Calculations on B2NP (space group Cmm2) (at 3 GPa) with PBEsol+D3(BJ) (remark: doubtful: the gap is so narrow that the bands may be crossed or inverted) yield a theoretical band gap of 0.09 eV.

With r2SCAN meta-GGA, we obtain for orthorhombic Ge$_{2}$N$_{2}$O (space group Cmc2$_{1}$, orthorhombic) (-1% uniaxial strain along [001]) a theoretical band gap of 3.38 eV.

With HSE06 hybrid DFT, we obtain for tetragonal Si$_{2}$GeSn (space group P-4m2, tetragonal) a theoretical band gap of 0.79 eV.

Calculations on KLaZr2O6 (space group I-42m) (-0.8% biaxial strain in the (001) plane) with DFT (PBEsol) yield a theoretical band gap of 3.57 eV.